Computed values

CCSD(T)//PBE0-D3(BJ) gives the gas-phase reaction AlH2I → AlH2 + I (remark: not checked against measurements) a bond dissociation energy at 298 K (as an enthalpy) of 351.8 kJ mol⁻¹. r2SCAN+rVV10//rev-vdW-DF2 predicts that Si(CH3)3(OH) adsorbed on Ru(0001) (remark: the same calculation in rev-vdW-DF2 missed its lab check on binding energies) has a G_ads (harmonic), 10 Pa, 200 °C of 0.13 eV, a G_ads (harmonic), 10 Pa, 300 °C of 0.38 eV and a G_ads (harmonic), 10 Pa, 400 °C of 0.62 eV. r2SCAN on HSE06 geometries predicts that the (Al_Si–C_Si) defect complex in beta-Si3N4 (P63/m, #176) (charge 0, spin 1/2, about C1 symmetry, nucleus: N with 2 Si at 1.71 Å and 1 Al at 1.84 Å, 2.71 Å from the atom with the most spin) (remark: in a test radical the isotropic part was over 25% off the all-electron value) has a ¹⁴N isotropic hyperfine coupling constant of 14.9 MHz and an axial part b of the ¹⁴N hyperfine interaction (A∥ = a_iso + 2b) of 7.65 MHz. r2SCAN gives a Ga atom (bonded to 4 O; 3.13 Å from the defect) at an O vacancy (charge 0; the missing O was bonded to 3 Ga; nearest metals Ga at 1.1 Å, Ga at 1.7 Å, Ga at 2.6 Å, Ga at 3.1 Å and Ga at 3.5 Å) in a-Ga2O3 (remark: such values missed their lab check; a learned potential made the glass) a ⁷¹Ga NMR quadrupolar coupling parameter C_Q of -12.8 MHz and an asymmetry parameter of the nuclear quadrupole interaction of 0.46. scalar-relativistic r2SCAN predicts that a free pair of neutral lithium and cesium atoms (Cs → Li (at rest), vs. E_lab, classical scattering on the repulsive part of V(r), lowest state found) (remark: not checked against measurements) has a Sn(E = 2015 eV) of 488 eV Å², a Sn(E = 6045 eV) of 731 eV Å², a Sn(E = 20151 eV) of 1000 eV Å² and a Sn(E = 60452 eV) of 1190 eV Å². LAK on r2SCAN geometries predicts that an O atom (bonded to 1 Ga and 3 Zn; 2.59 Å from the defect) at interstitial H (charge +1; as a hydroxyl; nearest metals Zn at 2.3 Å, Zn at 2.4 Å, Zn at 2.4 Å, Zn at 2.6 Å and Zn at 2.7 Å) in a-In–Ga–Zn–O with cation ratio In:Ga:Zn = 1:1:4 (remark: such values missed their lab check; a learned potential made the glass; includes a lasting rearrangement of the glass) has a ¹⁷O C_Q of 2.27 MHz. rev-vdW-DF2 predicts that Co(iPr-amd)2 adsorbed on Co/Si-terminated CoSi2(110) (iPr-amd: N,N'-diisopropylacetamidinate) (remark: this method missed its lab check) has an energy of adsorption (negative = exothermic) of -2.75 eV and an energy of formation from Co(s), CH4(g), NH3(g) and H2(g) of 12.51 eV. transition-state theory on rev-vdW-DF2//r2SCAN+rVV10 gives (2,4-dimethylpentadienyl)(ethylcyclopentadienyl)ruthenium adsorbed on a full inhibitor layer of aniline (bound by aniline → C6H6N* + ½ H2; 4.5 per nm²), less one molecule per cell, on clean TiN(100) surface (simulation cell cross-section 1.78 nm²) (remark: not checked against measurements; its electronic state is in doubt; with estimated vibrations) a log10 of the rate coefficient for molecular desorption in s⁻¹ at 150 °C of 12.3. r2SCAN+rVV10 gives the ligand transfer F* + AlCl(CH3)2 → CH3* + AlFCl(CH3), which hands CH3 to a top Si atom (originally bonded to 3 O and 1 F) on a-SiO2 with an areal fluorine density of 4.1×10¹⁴ cm⁻² (1.45 nm^2 surface supercell) (remark: one patch of a glass that a learned potential made) a C-Si separation at the saddle point (bond formed in the reaction) of 2.10 Å, an Al-F separation at the saddle point (bond formed in the reaction) of 1.80 Å, an aluminum-carbon distance in the transition-state geometry, for the bond that breaks of 2.12 Å, a fluorine-silicon distance in the transition-state geometry, for the bond that breaks of 1.80 Å and a lower bound on the imaginary frequency of the transition state of 37 1/cm. LAK on r2SCAN geometries gives an In atom (bonded to 5 O; 3.09 Å from the defect) at an O vacancy (charge 0; the missing O was bonded to 2 In and 1 Ga; nearest metals In at 1.9 Å, In at 1.9 Å, Ga at 3.0 Å, In at 3.1 Å and Ga at 3.5 Å) in a-InGaZnO4 (remark: such values missed their lab check, which had only other elements; a learned potential made the glass) an indium-115 quadrupolar coupling C_Q of 274 MHz. HISS gives near-interfacial V_O defect with one Cl atom added, a-Al2O3 on a-InGaZnO4 (within non-crystalline Al2O3, 5.1 Å from interface no. 1) (remark: one site in one model; shallow levels aren't counted) a stable charge state across the a-InGaZnO4 band gap of 1 e. scalar-relativistic r2SCAN predicts that a free pair of neutral hydrogen and tin atoms (lowest-energy state found, separate α and β spatial orbitals) has a spin-squared expectation value ⟨S²⟩ at 0.05 Å of 3.75, a spin-squared expectation value ⟨S²⟩ at 0.07 Å of 3.75, a spin-squared expectation value ⟨S²⟩ at 0.1 Å of 3.75, a spin-squared expectation value ⟨S²⟩ at 0.125 Å of 3.75, a spin-squared expectation value ⟨S²⟩ at 0.15 Å of 3.75 and a spin-squared expectation value ⟨S²⟩ at 0.2 Å of 3.75. B2GP-PLYP-D3(BJ)//ωB97X-D3(BJ) gives the electron-impact fragmentation of MnBr(CO)3 gas into the cation Mn(CO)3⁺ and the atomic anion Br⁻ (remark: not checked against measurements) a 0 K thermochemical limit for the reaction of 7.62 eV. HSE06 + Boltzmann transport with a constant mean free path predicts that rocksalt LaTe (Fm-3m, #225) (r²SCAN geometry) (remark: the same calculation in r2SCAN missed its lab check; without dispersion, so weakly bound layers or chains may lie too far apart) has an ordinary RH at 295 K (low-field limit, negative if electron-like) of -3.41 ×10⁻¹⁰ m³/C. r2SCAN with HSE06 band edges predicts that N_i in ordered Ge0.25Si0.75 (P-4m2, #115) (ordered alloy, at the chemical-potential limit that minimizes the defect formation energy, μ_N = -2.23 eV referenced to the element) (remark: a lower state may be missing; not checked against measurements) has a defect formation energy of the +1 charge state for EF at the valence band edge of 3.25 eV, a defect formation energy of the 0 charge state for EF at the valence band edge of 3.37 eV, a defect formation energy of the -1 charge state for EF at the valence band edge of 4.10 eV and a formation energy (EF = Eg/2) of 3.37 eV. r2SCAN+rVV10 gives Hf0.5Zr0.5O2 in the tetragonal P42/nmc phase with 6.25% yttrium and 6.25% tantalum substitution on the cation sublattice (film constrained in plane to the (001) net of the polar phase, biaxially strained by -2%, own lowest-energy orientation, alloy modeled by one Hf14Zr14Y2Ta2O64 SQS) (remark: this method missed its lab check; functionals disagree widely) an εr^S (static, mean) of 53.3, a static dielectric constant ε33 along the film normal (fixed strain, 4-fold axis along the normal) of 21.4, a smallest principal component of the clamped static dielectric tensor of 21.1, an intermediate principal static dielectric constant at constant strain of 61.6 and a largest eigenvalue of the static dielectric tensor at fixed strain of 77.2. RPBE//rev-vdW-DF2 gives the reaction MoHCp2* → MoH(Cp)* + (Cp)* on Mo(110) (remark: this method puts whole depositions too far uphill) a ΔE of reaction with adsorbates at infinite separation of -0.02 eV. ωB97X-D3(BJ) predicts that the gas-phase reaction MoOCl4 + Si(OOH)(OSiH3)3 → Mo(OOSi(OSiH3)3)(OH)Cl4 (second reactant: a molecular model of a hydroperoxide; surface modeled: silica) has a r(H···O) in the product (cleaved bond) of 2.21 Å, a H-O Mayer BO (cleaved bond, product) of 0.00, a Mo-O distance in the product (new bond) of 1.95 Å, a Mayer bond order of the product's new molybdenum–oxygen bond of 0.83, a H-O distance in the product (new bond) of 0.99 Å and a Mayer bond order of the product's new hydrogen–oxygen bond of 0.87. DLPNO-CCSD(T)/CBS//B3LYP-D4 plus ωB97M-V/SMD solvation predicts that the aqueous reaction NH2OH + Ga(OH)2(NHGa(OH)2(H2O))(H2O) → Ga(OH)2(ONH2)(H2O) + Ga(OH)2(NH2)(H2O) (undissociated molecules at 1 mol/L in pure water, no explicit solvent) (remark: checked against only a few measurements) has a reaction Gibbs energy ΔrG at 25 °C of -36.1 kJ mol⁻¹. PBE0-D3(BJ)/SMD//B3LYP-D4 gives the aqueous cleavage of the Si-O bond of Si(OH)2-O in the ring Si(OH)2O(Si(OH)2O)2 (a cluster model of strained SiO2) by H3PO4 (3 further explicit waters, etchant at 1 mol/L, associative path) (remark: this method missed its lab check) a complexation free energy at 25 °C (reactant complex minus separated reactants) of -6.8 kJ mol⁻¹, a G(TS1) − G(separated reactants) for Si–O bond formation with H transfer at 25 °C of 67.8 kJ mol⁻¹, a Gibbs free energy of the intermediate (adduct) relative to the separated reactants at 25 °C of 46.6 kJ mol⁻¹, a ΔG(TS2, Si–O cleavage + 3 H transfers) vs. separated reactants at 25 °C of 62.4 kJ mol⁻¹ and a G(product complex) − G(separated reactants) at 25 °C of 13.7 kJ mol⁻¹. r2SCAN gives an O atom (bonded to 1 In, 1 Ga and 1 Zn at 1.83 to 2.19 Å) in a-In–Ga–Zn–O with cation ratio In:Ga:Zn = 2:2:1 (pristine structure from quench run 1) (remark: such values missed their lab check; a learned potential made the glass; the sign means little, as η is near 1) a ¹⁷O C_Q of 5.21 MHz and an asymmetry parameter of the nuclear quadrupole interaction of 0.92. PBEsol + Boltzmann transport gives hcp Ti (remark: the lattice has imaginary phonons at 295 K in one or more functionals; the mean free path is too short for Boltzmann transport to be reliable) an electron mean free path λ along a at 295 K, from the ρλ product and the phonon-limited resistivity of 2.48 nm, a c-axis electron mean free path at 295 K, ρλ/ρph of 2.05 nm, a current-weighted electron MFP along a at 295 K of 2.79 nm and a λe along c (current-weighted, T = 295 K) of 2.57 nm. r2SCAN gives Re on Hf's site in monoclinic HfO2 (P21/c) (net spin 2 μB at charge -1 and 3 μB at charge -2) (remark: one charge is never the lowest (negative U); the spin is unsure; this method missed its lab check) a transition level ε(1-/2-) measured from the VBM of 4.33 eV and a transition level ε(1-/2-) measured down from the CBM of 0.26 eV. r2SCAN+rVV10 gives the ligand transfer F* + SiCl2(CH3)2 → Cl* + SiFCl(CH3)2, which hands Cl to a top Mg atom (originally bonded to 5 F) on MgF2 (110) (1.58 nm^2 surface supercell) a ZPVE correction to the activation barrier from the adsorbed state of 0.00 eV, a zero-point contribution to the energy of the transition state above the separated reactants of 0.02 eV and a zero-point energy correction to the pre-reaction adsorption energy of 0.02 eV. vdW-DF2 gives AlMe2(OiPr) adsorbed on bare cubic TaN(100), distorted (molecular adsorption, coverage 0.65 nm⁻²) (remark: the thin slab distorts; the surface is metastable, as it has a lower form) a shortest bond length between an O atom of the adsorbate and an Ta atom of the surface of 2.18 Å. PBEsol on rescaled r2SCAN geometries gives a free-standing (100) slab, 1.29 nm thick, of NiAl (Pm-3m, #221) (9 atomic layers, Al-terminated on both sides, ordered O adlayer of 6.1 atoms/nm² on the top surface) a Fermi-level DOS normalized per conductor atom of 0.474 states/(eV atom). r2SCAN gives H at the coincidence interface of Ir(111) with O-terminated α-quartz SiO2(0001) (one solute atom per 0.83 nm², matched at 13:4 surface cells, rotated by 13.9°, SiO2 strained by -0.4% and -0.4%) (remark: not checked against measurements; an idealized interface, with no sites tried inside the SiO2; the partner has distorted) a segregation energy from interstitial solution in bulk iridium to the energetically most favourable site (negative if bound) of -2.37 eV. r2SCAN+rVV10 predicts that the clean p(2×2)-reconstructed Si(100) surface with asymmetric (buckled) dimers after uptake of 8.5 F atoms/nm² (1.18 nm^2 surface supercell) (remark: a rebuilt layer, which a real surface needn't reach; from a provisional projection) has a mean ICOHP of the intact Si–Si back bonds before modification, for surface Si bonded to 1 F of the added atoms of -5.59 eV and a mean ICOHP of remaining silicon–silicon back bonds after the modification at surface Si attached to 1 added F of -5.52 eV. scalar-relativistic ωB97M-V predicts that an isolated pair of neutral Sr and Ba atoms (lowest electronic state found, head-on collision, by centre-of-mass energy) (remark: not checked against measurements) has a r_min at 1000 eV of 0.705 Å and a r_min at 3000 eV of 0.4992 Å. harmonic transition-state theory on RPBE//rev-vdW-DF2 predicts that the elementary step NH3* + Cl* → NH2* + HCl* on β-Mo2N(001) with mixed Mo/N termination has a log10 of the reverse rate constant in s⁻¹ at 300 °C, per site at unit coverages of 11.4. r2SCAN ΔSCF on r2SCAN+rVV10 geometries predicts that a C atom (in C4H10AlO; bonded to H, O and 2 C) of the adsorbed product of the step N-H* + AlMe2(OiPr) → N-AlMe(OiPr)* + CH4 on AlN (10-10) face with all top aluminum sites singly occupied by NH2 and all top nitrogen sites singly occupied by hydrogen (at a coverage of 1.08/nm²) (remark: its lab check passed, but had no case like this; the product may have lower forms) has a C 1s binding energy (referenced to the vacuum level of the adsorbate-free surface, calibrated to one measured line) of 290.87 eV. PBE0-D3(BJ)//ωB97X-D3(BJ) predicts that the gas-phase dissociative electron attachment e⁻ + Ge(NMe2) → Ge⁻ + NMe2 (remark: not checked against measurements) has a 0 K thermochemical limit for the reaction of 1.82 eV.